Computed values

Formula, Symmetry, Functional, Bulk modulus [GPa]
CoPt7, I4/mmm, MACE-MPA-0 (machine-learned potential), 258
La2W4SiGe3C2, I4mm, GGA-PBEsol, 183
ruthenium germanide (RuGe), Pm-3m, LDA, 252
iridium nickel gallium boride (IrNi2GaB), P4/mmm, HSE, 216
Ta-Ti compound Ta3Ti2, I4/mmm, GGA-PBEsol, 161
Mo-Nb-Pd compound MoNb6Pd, I4/mmm, PET-MAD-S 1.6 (machine-learned potential), 148
Al2S2Se, C2/m, rVV10, 32
sodium iridium selenide (NaIrSe2), R-3m, GGA-PBEsol, 60
Ru-Cu compound Ru5Cu, P-6m2, GGA-PBEsol, 298
Sc4As3Se, Pm-3m, GGA-PBEsol, 94
Cu2TeBr6, R-3, optPBE-vdW, 15
Nb-Zn compound NbZn, P21/m, PET-MAD-S 1.6 (machine-learned potential), 144